- Fe–Hf pair (neutral atoms, isolated), lowest potential curve found, separated-atom asymptote set to zero: scalar-relativistic MP2 (remark: not checked against measurements; lacks spin-orbit coupling, which matters here) interaction energy at a separation of 1 Å 114.1 eV
- Ti–Cr pair (neutral atoms, isolated), lowest potential curve found, separated-atom asymptote set to zero: scalar-relativistic Hartree-Fock (remark: not checked against measurements) interaction energy at a separation of 0.5 Å 1004.7 eV, interaction energy at a separation of 0.6 Å 534.5 eV, interaction energy at a separation of 0.7 Å 289.4 eV, interaction energy at a separation of 0.8 Å 166.4 eV, interaction energy at a separation of 0.9 Å 100.1 eV, interaction energy at a separation of 1 Å 63.37 eV
- Be–Zr pair (neutral atoms, isolated), lowest potential curve found, separated-atom asymptote set to zero: scalar-relativistic CCSD(T) (remark: not checked against measurements) interaction energy at a separation of 0.35 Å 996.5 eV, interaction energy at a separation of 0.4 Å 709.3 eV, interaction energy at a separation of 0.45 Å 514.7 eV, interaction energy at a separation of 0.5 Å 381.7 eV, interaction energy at a separation of 0.6 Å 223.1 eV, interaction energy at a separation of 0.7 Å 138.3 eV
- Sb–Te pair (neutral atoms, isolated), lowest potential curve found, separated-atom asymptote set to zero: scalar-relativistic PBE0 (remark: not checked against measurements) interaction energy at a separation of 2.4 Å -2.531 eV
- Na–Ca pair (neutral atoms, isolated), lowest potential curve found, separated-atom asymptote set to zero: scalar-relativistic Hartree-Fock (remark: not checked against measurements) interaction energy at a separation of 1.5 Å 12.18 eV, interaction energy at a separation of 1.6 Å 9.128 eV, interaction energy at a separation of 1.8 Å 5.556 eV, interaction energy at a separation of 2 Å 3.699 eV, interaction energy at a separation of 2.2 Å 2.597 eV, interaction energy at a separation of 2.4 Å 1.825 eV
- an isolated pair of neutral Sc and Rh atoms, lowest electronic state found, relative to the separate atoms: scalar-relativistic CCSD(T) (remark: not checked against measurements) interaction energy at a separation of 0.3 Å 6530.9 eV, interaction energy at a separation of 0.35 Å 4383.3 eV, interaction energy at a separation of 0.4 Å 3055.1 eV, interaction energy at a separation of 0.45 Å 2200.4 eV, interaction energy at a separation of 0.5 Å 1623.1 eV, interaction energy at a separation of 0.6 Å 931.8 eV
- As–Nb pair (neutral atoms, isolated), lowest potential curve found, separated-atom asymptote set to zero: scalar-relativistic r2SCAN (remark: not checked against measurements) interaction energy at a separation of 2.2 Å -3.209 eV
- Mg–Zr pair (neutral atoms, isolated), lowest potential curve found, separated-atom asymptote set to zero: scalar-relativistic CCSD(T) (remark: not checked against measurements) interaction energy at a separation of 0.6 Å 550.6 eV, interaction energy at a separation of 0.7 Å 325.8 eV, interaction energy at a separation of 0.8 Å 207.7 eV, interaction energy at a separation of 0.9 Å 140.5 eV, interaction energy at a separation of 1 Å 98.16 eV, interaction energy at a separation of 1.1 Å 67.67 eV